Computed values

| formula | space group | case | functional | result |
|---|---|---|---|---|
| hafnium selenide HfSe2 | - | two-dimensional crystal, bilayer, 0° twist, Se over deeper-lying Se | PBE0@PBE | calculated E_gap 1.86 eV |
| NbWSe2S2 | No. 156 | superlattice with a 2 + 2 repeat | GFN1-xTB (tight binding) | mean atomic volume 17.6 A^3/atom |